Simulation summary

Br₂CsLi (P4/mmm, No. 123) was studied in r2SCAN (remark: doubtful: it includes the strain energy of another functional's geometry), where its ΔE_mix vs. Fm-3m LiBr and Fm-3m CsBr equals 282.0 meV per atom.
Br₄CsLi₃ (Pm-3m, No. 221) was studied in AM05 (remark: doubtful: the cell and its end members may not have kept one structure), where its ΔE_mix vs. Fm-3m LiBr and Fm-3m CsBr equals 277.8 meV per atom.